Simulation summary

## CsCl-type TaW
GGA-PBE results
density of states within about 0.2 eV of the Fermi level: 0.728 states/eV per atom
mean Fermi velocity: 6.786 10⁵ m/s

## zinc-blende AlAs(1 1 0), 8.1-Å-thick slab
PBE0@PBE results
calculated band gap: 2.45 eV
experiment: bulk AlAs (F-43m): band gap 2.16 eV (approximate)